First-principles data

At the rVV10+SOC level, Hf1 S2 Se2 V1 [P3m1, trigonal] (superlattice with a 4 + 4 repeat) shows a density of states within about 0.4 eV of the Fermi level of 0.479 states/eV per atom, a largest spin moment on one atom of 1.227 μB and a largest orbital moment on one atom, in size of 0.021 μB. According to PBEsol, La2 N1 O1 Rh4 Si4 [P4/nmm, tetragonal] (superlattice with a 2 + 2 repeat) has a density of states within about 0.4 eV of the Fermi level of 0.397 states/eV per atom. According to r2SCAN, Ca1 Ir2 Sr1 [Pmc2<sub>1</sub>, orthorhombic] has a density of states within about 0.4 eV of the Fermi level of 0.501 states/eV per atom. According to r2SCAN+rVV10, Ga1 Ge2 Y1 [P4/mmm, tetragonal] has a density of states within about 0.4 eV of the Fermi level of 0.358 states/eV per atom. According to LAK, Si2 V1 [I4/mmm, tetragonal] has a density of states within about 0.4 eV of the Fermi level of 0.381 states/eV per atom. According to PBEsol, Au1 Ni1 Pt1 Zn1 [P4/mmm, tetragonal] (superlattice with a 2 + 2 repeat) has a density of states within about 0.4 eV of the Fermi level of 0.782 states/eV per atom, a spin polarisation near the Fermi level of -18.17 % and a largest spin moment on one atom of 0.534 μB. According to LDA, Al1 Hf1 Zr1 [Amm2, orthorhombic] (superlattice with a 1 + 1 repeat) has a density of states within about 0.4 eV of the Fermi level of 0.890 states/eV per atom. According to MS2, Co1 Ni1 Pt1 Si3 [R3m, rhombohedral] has a density of states within about 0.4 eV of the Fermi level of 0.467 states/eV per atom. According to MS0, Ag3 Ti1 [Pmmn, orthorhombic] has a density of states within about 0.4 eV of the Fermi level of 0.655 states/eV per atom. According to WC, B1 C1 Ru1 [Pmm2, orthorhombic] (superlattice with a 1 + 1 repeat) has a density of states within about 0.4 eV of the Fermi level of 0.678 states/eV per atom. At the TM level, B1 Zr2 [R-3m, rhombohedral] shows a density of states within about 0.4 eV of the Fermi level of 0.667 states/eV per atom. At the LDA level, Au3 Pt1 [R-3m, rhombohedral] shows a density of states within about 0.4 eV of the Fermi level of 0.406 states/eV per atom.